DFT (r2SCAN) run on a-InGaZnO (In:Ga:Zn = 3:2:1), Ga atom (bonded to 5 O; 2.69 Å from the defect) at an O vacancy holding one H (charge +1; as H on metal; the missing O was bonded to 2 In, 1 Ga and 1 Zn; nearest metals In at 2.0 Å, In at 2.1 Å, Ga at 2.7 Å, Zn at 2.9 Å and Zn at 3.0 Å) (remark: such values missed their lab check; a learned potential made the glass) finished: quadrupole coupling C_Q of ⁷¹Ga = -18.4 MHz, field-gradient asymmetry η = 0.38
LAK on r2SCAN geometries run on amorphous oxide of Ga and Zn in the atomic ratio 2:1, Ga atom (bonded to 4 O; 2.19 Å from the defect) at an O vacancy (charge 0; the missing O was bonded to 3 Ga; nearest metals Ga at 1.5 Å, Ga at 1.9 Å, Ga at 2.2 Å, Ga at 3.1 Å and Zn at 3.4 Å) (remark: such values missed their lab check; a learned potential made the glass; includes a lasting rearrangement of the glass) finished: quadrupole coupling C_Q of ⁷¹Ga = 34.2 MHz
DFT (r2SCAN) run on a-InGaZnO (In:Ga:Zn = 2:1:3), Ga atom (bonded to 5 O; 2.70 Å from the defect) at an O vacancy (charge 0; the missing O was bonded to 3 In; nearest metals In at 1.9 Å, In at 2.0 Å, In at 2.6 Å, Ga at 2.7 Å and Ga at 3.2 Å) (remark: such values missed their lab check; a learned potential made the glass) finished: quadrupole coupling C_Q of ⁷¹Ga = 18.7 MHz, field-gradient asymmetry η = 0.29
DFT (r2SCAN) run on amorphous Ga-Zn oxide (Ga:Zn = 5:1), Ga atom (with a share of the trapped electrons; neighbours O at 1.86, 1.89 and 1.96 Å; nearest metal Ga at 2.49 Å; 1.52 Å from the defect) at an O vacancy (charge 0; the missing O was bonded to 3 Ga; nearest metals Ga at 1.5 Å, Ga at 1.7 Å, Ga at 2.4 Å, Ga at 3.1 Å and Ga at 3.4 Å) (remark: such values missed their lab check; a learned potential made the glass) finished: quadrupole coupling C_Q of ⁷¹Ga = 11.1 MHz, field-gradient asymmetry η = 0.25
LAK on r2SCAN geometries run on amorphous Ga-Zn oxide (Ga:Zn = 1:5), Ga atom (bonded to 4 O; 3.58 Å from the defect) at interstitial H (charge -1; as a hydroxyl; nearest metals Ga at 2.2 Å, Ga at 2.5 Å, Zn at 2.6 Å, Zn at 2.6 Å and Zn at 2.9 Å) (remark: such values missed their lab check; a learned potential made the glass; it may ionize in a larger cell; metals trap two of the electrons, and in HSE06 such forms are almost never as stable as charge +1) finished: quadrupole coupling C_Q of ⁷¹Ga = -16.3 MHz
DFT (r2SCAN) run on amorphous-phase Ga2O3, Ga atom (bonded to 5 O; 3.07 Å from the defect) at interstitial H (charge -1; as a hydroxyl; nearest metals Ga at 2.5 Å, Ga at 2.5 Å, Ga at 2.7 Å, Ga at 2.9 Å and Ga at 3.1 Å) (remark: such values missed their lab check; a learned potential made the glass; metals trap two of the electrons) finished: quadrupole coupling C_Q of ⁷¹Ga = 24.7 MHz, field-gradient asymmetry η = 0.79
DFT (r2SCAN) run on amorphous oxide of In and Ga in the atomic ratio 2:1, Ga atom (with a share of the trapped electrons; neighbours O at 1.80, 1.85 and 1.86 Å; nearest metal In at 2.63 Å; 3.66 Å from the defect) at interstitial H (charge -1; as a hydroxyl; nearest metals In at 2.6 Å, In at 2.6 Å, In at 2.6 Å, Ga at 2.8 Å and In at 2.9 Å) (remark: such values missed their lab check; a learned potential made the glass; it may ionize in a larger cell; metals trap two of the electrons, and in HSE06 such forms are almost never as stable as charge +1) finished: quadrupole coupling C_Q of ⁷¹Ga = 33.0 MHz, field-gradient asymmetry η = 0.30
LAK on r2SCAN geometries run on a-InGaZnO (In:Ga:Zn = 1:4:1), Ga atom (bonded to 5 O; 3.98 Å from the defect) at an O vacancy holding one H (charge -1; as H on metal; the missing O was bonded to 2 Ga and 1 Zn; nearest metals Ga at 1.5 Å, Ga at 1.5 Å, Zn at 2.1 Å, Zn at 3.5 Å and Zn at 3.6 Å) (remark: such values missed their lab check; a learned potential made the glass; metals trap two of the electrons, and in HSE06 such forms are almost never as stable as charge +1) finished: quadrupole coupling C_Q of ⁷¹Ga = -22.9 MHz
DFT (r2SCAN) run on a-InGaZnO (In:Ga:Zn = 1:2:1), Ga atom (bonded to 5 O; to 6 O without the defect; 2.77 Å from the defect) at interstitial H (charge +1; as a hydroxyl; nearest metals Ga at 2.4 Å, Ga at 2.8 Å, Ga at 2.8 Å, Zn at 2.8 Å and Ga at 2.9 Å) (remark: such values missed their lab check; a learned potential made the glass; includes a lasting rearrangement of the glass) finished: quadrupole coupling C_Q of ⁷¹Ga = 15.4 MHz, field-gradient asymmetry η = 0.57
r2SCAN with semicore states run on a-InGaZnO (In:Ga:Zn = 2:3:1), Ga atom (bonded to 4 O at 1.84 to 1.91 Å), pristine, quenched model 4 (remark: such values missed their lab check; a learned potential made the glass) finished: quadrupole coupling C_Q of ⁷¹Ga = 13.1 MHz
r2SCAN with semicore states run on amorphous oxide of Ga and Zn in the atomic ratio 1:1, Ga atom (bonded to 5 O at 1.90 to 2.09 Å), pristine, quenched model 7 (remark: such values missed their lab check; a learned potential made the glass) finished: quadrupole coupling C_Q of ⁷¹Ga = -19.9 MHz
HSE06 on r2SCAN geometries run on amorphous In-Ga oxide (In:Ga = 1:5), Ga atom (bonded to 4 O; to 5 O without the defect; 3.08 Å from the defect) at an O vacancy (charge +2; the missing O was bonded to 1 In and 2 Ga; nearest metals In at 2.3 Å, Ga at 2.5 Å, Ga at 2.9 Å, Ga at 3.1 Å and Ga at 3.3 Å) (remark: such values missed their lab check; a learned potential made the glass; includes a lasting rearrangement of the glass) finished: quadrupole coupling C_Q of ⁷¹Ga = -24.1 MHz